At the r²SCAN+D3(BJ) level, triclinic C4N5S3 (space group No. 2) (at 3 gigapascals) shows a computed band gap of 0.00 eV.
According to HSE06, orthorhombic Mg2AuInS4 (space group No. 25) (remark: doubtful: it includes the strain energy of another functional's geometry) has an energy relative to the I-42m order of 46.80 meV/atom.